{"formula": "Rh(Me-amd)(CO)2/HCHO process for thermal Rh ALD on Rh(111)", "case": "doses: 10 Pa for 2 s then 100 Pa for 10 s, with 5 s purges, Me-amd: N,N'-dimethylacetamidinate", "xc": "a mean-field microkinetic model on optB88-vdW//rev-vdW-DF2 (worse than guessing on published processes)", "remark": "this model missed its lab check; the model has no sink for the precursor's carbon, so any that stays limits growth; unlimited, CVD-like growth from an endless supply of gas, with solid C favoured", "net number of Rh atoms deposited per unit area per cycle at 300 °C [atoms/nm²]": 2.0, "net number of Rh atoms deposited per unit area per cycle at 400 °C [atoms/nm²]": 36}